Calculated properties

## thermal ALD of CoSi2 on Co/Si-terminated CoSi2(110) from Co(EtCp)2, then Si2H6, doses: 10 Pa for 2 s then 100 Pa for 10 s, with 5 s purges
a mean-field microkinetic model on r2SCAN+rVV10//rev-vdW-DF2 (worse than guessing on published processes) results
remark: this model missed its lab check; growth from the precursor alone may be false; the model has no sink for the precursor's carbon, so any that stays limits growth; no growth of CoSi2, with solid SiC favoured; that may be false, as this functional puts deposition too far uphill
net Co gain per ALD cycle at a substrate temperature of 100 °C: 0.00 atoms/nm²
net Si gain per ALD cycle at a substrate temperature of 100 °C: 0.00 atoms/nm²
net Co gain per ALD cycle at a substrate temperature of 200 °C: 0.00 atoms/nm²
net Si gain per ALD cycle at a substrate temperature of 200 °C: 0.00 atoms/nm²
net Co gain per ALD cycle at a substrate temperature of 300 °C: 0.00 atoms/nm²
net Si gain per ALD cycle at a substrate temperature of 300 °C: 0.00 atoms/nm²